## α-quartz silica, Si-site C adjacent to Na at an interstitial site, charge 0, spin 1/2, about C1 symmetry, nucleus: Na with 6 O at 2.10 to 2.77 Å, part of the defect, 2.91 Å from the atom with the most spin
HSE06 results
remark: the isotropic part lacks core polarization
principal ²³Na hyperfine value (smallest in size): 8.61 MHz
principal ²³Na hyperfine value (middle in size): 8.90 MHz
principal ²³Na hyperfine value (largest in size): 11.2 MHz

## NiCp(NO) adsorbed on Al/Ni-terminated NiAl(110) precovered with 4.3 C2H5 per nm², 0.94 nm² cell
rev-vdW-DF2 results
remark: the layer rearranges into a higher form than its reference, and a lower one may exist
shortest bond from adsorbate Ni to surface Ni: 2.45 Å
shortest bond from adsorbate Ni to surface Al: 2.53 Å
shortest bond from adsorbate N to surface Ni: 1.88 Å
shortest bond from adsorbate N to surface Al: 1.91 Å
shortest bond from adsorbate O to surface Al: 1.84 Å
longest Ni-C bond length within the adsorbate: 2.21 Å

## hydroxylated rutile SnO2(110), with 4.7 terminal OH and 4.7 bridging OH per nm², reaction O-H* + O-SnBr3* → (O)2SnBr2* + HBr (later ligand exchange; following O-H* + SnBr4 → O-SnBr3* + HBr; the grafted Sn is bonded to one O and one OH of the surface), 1.29 nm² cell
r2SCAN+rVV10 results
remark: sensitive to the slab's thickness
length of the new Sn-O bond in the product: 1.96 Å

## cubic aluminum arsenide (F4̄3m), lattice As atom given an initial recoil energy, bonded to 4 Al, 144-atom cell at 0 K, kicked along [0.32 -0.48 1], 26° from pointing at a bonded neighbour, on a line that passes 1.1 Å from the Al atom 2.2 Å ahead
r2SCAN molecular dynamics results
remark: not checked against measurements; from the kinematics of one head-on collision with a free atom
minimum H ion energy to give the threshold recoil (for any lasting damage): 344 eV
minimum He ion energy to give the threshold recoil (for any lasting damage): 93.5 eV
minimum B ion energy to give the threshold recoil (for any lasting damage): 40.8 eV
minimum F ion energy to give the threshold recoil (for any lasting damage): 27.9 eV
minimum Ar ion energy to give the threshold recoil (for any lasting damage): 19.8 eV
minimum As ion energy to give the threshold recoil (for any lasting damage): 18.0 eV

## hafnon (hafnium silicate), Hf-site Sr
DD-RSH-CAM results
remark: a charge may not be stable
transition level above valence band (0/-1): 1.86 eV
transition level below conduction band (0/-1): 7.03 eV
transition level above valence band (-1/-2): 2.01 eV
transition level below conduction band (-1/-2): 6.88 eV

## orthorhombic titanium monosilicide (Pnma), migration of the S interstitial
r2SCAN results
remark: not checked against measurements
migration barrier for diffusion along [010] (without zero-point energy): 1.47 eV
migration barrier for diffusion along [010] (with zero-point energy): 1.46 eV

## gas-phase reaction HfCpCl3 + cyclo[OSiH2OSiH2OSiH2OSiH2] → Hf(OSiH2OSiH2OSiH2OSiH2(cyclo[CHCHCHCHCH]))Cl3, second reactant: a molecular model of a siloxane ring of four Si; surface modeled: silica
transition-state theory with Eckart tunneling on ωB97M-V//ωB97X-D3(BJ) results
remark: not checked against measurements; another of the model's groups binds in the highest saddle, which may lie too low
log10 of the reaction probability per collision (100 °C, high-pressure limit): -29.3
log10 of the reaction probability per collision (200 °C, high-pressure limit): -24.7
log10 of the reaction probability per collision (300 °C, high-pressure limit): -21.6
log10 of the reaction probability per collision (400 °C, high-pressure limit): -19.5

## interstitial Pt in amorphous Si₂N₂O, charge +3, Fermi level at mid-gap, mean over cells' lowest sites
r2SCAN+rVV10 on r2SCAN geometries results
remark: not checked against measurements; a learned potential made the glass; charge or spin leaves the guest in some cells; the guest binds to a flaw of the glass in some cells
solution energy (against bulk Pt): 8.25 eV
solution energy (against a free Pt atom): 2.14 eV

## amorphous Si₃N₄ substrate covered with NH₂ at 4.3 per nm² and NH at 4.3 per nm², etch step (*N)SiF3 + H2O(g) → *NH + SiF3(OH)(g) (H2O breaking the last Si-N back bond; once the site has reacted with 2 HF), at the Si that starts bonded to F at 1.57, F at 1.58, F at 1.59 and N at 1.68 Å, whose 1.68 Å bond breaks, 1.16 nm² cell
r2SCAN+rVV10 results
remark: its edge-sharing tetrahedra may be unusually reactive; one patch of a glass that a learned potential made; one site of one small amorphous model; the reference surface relaxed to a lower form; the surface is metastable, as it has a lower form
zero-point correction to the reaction energy (from the separated reactants to the separated products): 0.05 eV

## vacant N site near the boundary between SiO₂ and GaN(11̄00), 4.4 Å into the GaN from interface 1, at a site bonded to 4 Ga
HSE06 results
remark: one site in one model
net spin moment (charge state 0): 1 μB
shortest distance across the vacancy, Ga-Ga (charge state 0): 2.91 Å
largest Hirshfeld spin of one atom, on Ga (charge state 0): 0.14 μB

## PtSe₂ monolayer on a polar CuGaP₂Se₆ monolayer, √3×√3 on 1×1 cells, rotated by 30°, the polar layer strained to fit, as the polar layer's dipole switches from away from PtSe2 to toward it
HSE06-D3(BJ) on r2SCAN+rVV10 geometries results
remark: not checked against measurements
change in the electrostatic potential step (vacuum above minus below): 0.765 V

## amorphous oxide with a metal composition of In:Ga:Zn = 1:4:1, O atom (bonded to 2 In and 1 Ga; 3.54 Å from the defect) at an O vacancy holding one H (charge -1; as H on metal; the missing O was bonded to 1 In, 1 Ga and 1 Zn; nearest metals Ga at 1.5 Å, In at 1.8 Å, Zn at 2.3 Å, In at 3.4 Å and Ga at 3.6 Å)
r2SCAN results
remark: not checked against measurements; a learned potential made the glass; metals trap two of the electrons, and in HSE06 such forms are almost never as stable as charge +1; without the cell's charged background, about 0.2 eV higher per unit of positive charge; with the core hole its sign may differ
initial-state O 1s binding-energy shift (relative to its element's mean in the defect-free film): 0.03 eV
initial-state O 1s binding-energy shift (relative to the same atom without the defect): -0.09 eV

## gaseous NF3, name: nitrogen trifluoride
G0W0@ωB97X-D3(BJ)//ωB97X-D3(BJ) results
remark: not checked against measurements
binding energy of occupied level 5 (counted from the highest, with levels of like energy grouped): 20.3 eV
binding energy of occupied level 6 (counted from the highest, with levels of like energy grouped): 21.5 eV
binding energy of occupied level 7 (counted from the highest, with levels of like energy grouped): 27.1 eV
binding energy of occupied level 8 (counted from the highest, with levels of like energy grouped): 39.4 eV

## InGaZnO₄ in the amorphous state, reaction In-O + NH3 → In-NH2 + H-O of one molecule with one In-O bond, at one 2.13 Å bond picked as typical, with the attacked In bonded to 5 O, and the leaving O to 1 Ga, 2 Zn and 1 In at angles of 110°, 114° and 116° to the bond
PBE0-D3(BJ) on r2SCAN+rVV10 geometries results
remark: not checked against measurements; a learned potential made the glass; other bonds change too; the search is unsure in glasses with a metal
energy of the molecule beside the bond before it reacts (relative to the free gas and the empty glass): 0.08 eV

## interstitial O at the Σ9 (221)[1-10] symmetric tilt grain boundary in diamond-cubic Si, charge 0, one solute atom per 1.33 nm²
DD-PBE0 results
remark: not checked against measurements
segregation energy from an interstitial site in bulk Si (negative if bound) (most stable site): -0.48 eV

## gas-phase reaction MoCp2 + B(OH)(OSiH3)2 → MoH(OB(OSiH3)2)Cp2, second reactant: a molecular model of boron's hydroxyl; surface modeled: silica
ωB97M-V//ωB97X-D3(BJ) results
remark: not checked against measurements
reaction enthalpy at 298 K: -100.1 kJ/mol
Gibbs energy of reaction at 100 °C and 1 bar: -22.1 kJ/mol
Gibbs energy of reaction at 200 °C and 1 bar: -1.0 kJ/mol
Gibbs energy of reaction at 300 °C and 1 bar: 20.0 kJ/mol
Gibbs energy of reaction at 400 °C and 1 bar: 40.9 kJ/mol

## amorphous In-Ga-O with In:Ga = 1:1, O atom (bonded to 1 In and 2 Ga; 2.54 Å from the defect) at an O vacancy (charge 0; the missing O was bonded to 3 In and 1 Ga; nearest metals In at 1.7 Å, In at 2.0 Å, In at 2.4 Å, Ga at 2.4 Å and Ga at 3.4 Å)
r2SCAN results
remark: not checked against measurements; a learned potential made the glass; with the core hole its sign may differ
initial-state O 1s binding-energy shift (relative to its element's mean in the defect-free film): 0.72 eV
initial-state O 1s binding-energy shift (relative to the same atom without the defect): 0.59 eV

## amorphous oxide with a metal composition of In:Ga:Zn = 1:3:2, Ga atom (bonded to 4 O; 3.44 Å from the defect) at an O vacancy holding one H (charge +1; as H on metal; the missing O was bonded to 3 Ga; nearest metals Ga at 1.8 Å, Ga at 1.8 Å, Ga at 3.3 Å, Ga at 3.4 Å and Ga at 3.4 Å)
r2SCAN results
remark: not checked against measurements; a learned potential made the glass; without the cell's charged background, about 0.2 eV higher per unit of positive charge; with the core hole its sign may differ
initial-state Ga 1s binding-energy shift (relative to its element's mean in the defect-free film): -0.09 eV
initial-state Ga 1s binding-energy shift (relative to the same atom without the defect): -0.14 eV

## monoclinic BiSbTe₃ (P2/m), Sb-site Ta, an ordered alloy
DD-RSH-CAM results
remark: a further charge may be stable; this method missed its lab check
lowest stable charge: 0.00 e

## Ga₂O₃ in the amorphous state, Ga atom (bonded to 4 O; to 5 O without the defect; 2.43 Å from the defect) at an O vacancy holding one H (charge +1; as H on metal; the missing O was bonded to 3 Ga; nearest metals Ga at 1.9 Å, Ga at 2.0 Å, Ga at 2.4 Å, Ga at 2.8 Å and Ga at 3.6 Å)
LAK on r2SCAN geometries results
remark: such values missed their lab check; a learned potential made the glass
quadrupole coupling C_Q of ⁷¹Ga: 15.3 MHz

## reaction Co(Me-amd)2* → Co(CH3NC(CH2)NCH3)(Me-amd)* + H* on Si-terminated CoSi2(111) precovered with 6.1 Co per nm², 1.49 nm² cell, Me-amd: N,N'-dimethylacetamidinate
r2SCAN+rVV10//rev-vdW-DF2 results
remark: the same calculation in rev-vdW-DF2 missed its lab check on clean surfaces' barriers; may include the slab's own magnetism; the program warned about an electronic state; may be bound too weakly, as this method favours another spin
activation barrier from the adsorbed reactant: 0.78 eV
energy of the transition state relative to the gas-phase reactant: -3.27 eV

## orthorhombic antipolar ZrO₂ (space group No. 61, Pbca) containing strontium on 6.25% of its cation sites and charge-balancing oxygen vacancies on 3.12% of its O sites, clamped to the polar phase's (001) plane at 0% biaxial strain, in its own lowest orientation, one quasi-random Zr30Sr2O62 cell
r2SCAN+rVV10 results
volume per cation site: 34.51 Å³
mean in-plane stress (positive if tensile): 2.0 GPa

## Si-Si oxidation in SiH(OH)₂-SiH₃ (Si cluster model) by aqueous H₂O₂ + HCl, 3 further explicit waters, etchant at 1 mol/L, its parts already together, multistep oxidation
PBE0-D3(BJ)/SMD//B3LYP-D4 results
remark: this method missed its lab check
Gibbs energy barrier at 25 °C (largest rise from the reactants or any minimum reached first): 75.2 kJ/mol
log10 of the Eyring rate per bond in s⁻¹ (25 °C, 1 mol/L of preassociated etchant): -0.4

## zinc telluride, Fe at an interstitial site, in the growth that favours it most, with chemical potentials relative to the elements of 0 eV for Fe
r2SCAN+rVV10 with HSE06 band edges results
remark: a lower state may be missing; the guest may have taken a host atom's site; not checked against measurements
formation energy with Fermi level at valence band top (charge 0): 2.84 eV
formation energy with Fermi level at valence band top (charge -1): 4.80 eV

## ZnSe (F-43m) with I replacing 1.56% of the Se atoms (3.4×10²⁰ cm⁻³), periodic array of neutral dopants, at the undoped r2SCAN lattice, no spin-orbit coupling
r2SCAN results
remark: the same calculation in HSE06 missed its lab check
rise of the absorption edge (undoped host with as many electrons in rigid bands): 0.953 eV
optical effective mass (undoped host with as many electrons in rigid bands): 0.300 m_e
unscreened plasma energy (undoped host with as many electrons in rigid bands): 1.26 eV

## reaction Rh(EtCp)(cod)* + O* → Rh(cyclo[CCH2CH2CHCHCH2CH2CH])(EtCp)* + OH* on Rh(211), cod: 1,5-cyclooctadiene
RPBE//rev-vdW-DF2 results
remark: an adsorbate's ring lies on the surface, and has nearly left its metal
activation barrier from the separately adsorbed reactants: 1.03 eV

## m-hafnia, O-site S adjacent to Hf-site Sn, charge -1, spin 1/2, on the O site with 3 Hf at a mean 2.08 Å, about C1 symmetry, nucleus: Sn with 4 O at 2.04 to 2.27 Å and 1 S at 2.38 Å, part of the defect and with the most spin
DD-PBE0 on HSE06 geometries results
remark: this charge is never the stable one; the isotropic part lacks core polarization
isotropic ¹¹⁹Sn hyperfine coupling a: -21474 MHz
axial ¹¹⁹Sn hyperfine coupling b (A∥ = a + 2b): -68.4 MHz

## TiB2 (P6/mmm), Ta on Ti's site
r2SCAN results
remark: not checked against measurements; may not be converged with the cell's size
solution energy (against bulk Ta and bulk Ti): 0.82 eV

## initially clean Al(100) with 12.6 F atoms added per nm², recoil ejection of Al from the surface, kick along the outward normal to the Al atom, which has 6 Al-F and 2 Al-Al bonds to the surface and lies 1.16 Å below the highest atom, 1.27 nm² cell at 0 K, one trajectory after a recoil of 13.11 eV
r2SCAN molecular dynamics results
greatest force pulling the Al back: 10.45 eV/Å
rise of the Al at the greatest force: 0.71 Å
angle of its flight from the normal (as the Al comes clear): 0 degrees
kinetic energy of its lateral motion (as the Al comes clear): 0.00 eV
kinetic energy of the slab (as the Al comes clear): 2.13 eV
largest displacement in the slab (as the Al comes clear): 1.20 Å

## isolated Pd adatom on an unsupported GaS monolayer
rev-vdW-DF2 results
most stable charge with Fermi level in mid gap: 0.00 e

## Zn2SnO4 (P4122) with Hf on 6.25% of the Sn sites (7.7×10²⁰ cm⁻³), periodic array of neutral dopants, at the undoped r2SCAN lattice, no spin-orbit coupling
TASK on r2SCAN geometries results
remark: not checked against measurements
band velocity relative to the undoped band's (corrected for the array's band folding, conduction band, at the level that one electron per dopant would reach): 0.99
spectral weight kept by the unfolded band (conduction band, at the level that one electron per dopant would reach): 97 %
share of the band on Hf (conduction band, at the level that one electron per dopant would reach): 0.3 %
share of the band on the replaced atom before doping (conduction band, at the level that one electron per dopant would reach): 1.5 %

## amorphous In-Zn-O with In:Zn = 1:2, Zn atom (bonded to 4 O; 3.50 Å from the defect) at an O vacancy (charge +2; the missing O was bonded to 2 In and 2 Zn; nearest metals Zn at 2.2 Å, Zn at 2.7 Å, In at 2.8 Å, In at 3.0 Å and Zn at 3.1 Å)
HSE06 on r2SCAN geometries results
remark: such values missed their lab check; a learned potential made the glass
quadrupole coupling C_Q of ⁶⁷Zn: 25.9 MHz